Simulation summary

Formula  Case  Functional  Remark  Result
monoclinic hafnium oxide  La(Hf)-Cuᵢ associate, ground-state configuration in each charge state  HSE  the supercell may bias an open shell's anisotropy; not checked against measurements  lowest principal value of the elastic dipole (positive if it expands the crystal) (charge +1, Fermi level at the valence band top) 21.5 eV; middle principal value of the elastic dipole (positive if it expands the crystal) (charge +1, Fermi level at the valence band top) 24.4 eV; highest principal value of the elastic dipole (positive if it expands the crystal) (charge +1, Fermi level at the valence band top) 35.4 eV
GaN (gallium nitride)  Zn(Ga)-Fᵢ associate, ground-state configuration in each charge state  DD-r²SCAN  not checked against measurements  lowest principal value of the elastic dipole (positive if it expands the crystal) (charge 0) 10.1 eV; middle principal value of the elastic dipole (positive if it expands the crystal) (charge 0) 12.3 eV; highest principal value of the elastic dipole (positive if it expands the crystal) (charge 0) 22.3 eV